Computed values

## bare Ge(100) slab with p(2×2) dimer buckling, surface Ge atom (bonded to 3 Ge, and to Si of the adsorbate; 0.5 Å below the adsorbate-free surface's top heavy atom) beside reacted SiCl4 (split into Cl3Si (on Ge) and Cl (on Ge)), θ = 0.78 nm⁻²
r2SCAN on r2SCAN+rVV10 geometries results
remark: other products may be lower
ground-state Bader charge of Ge: -0.06 e
atoms-in-molecules (AIM) charge on Ge with the core vacancy present and its charge counted: -0.56 e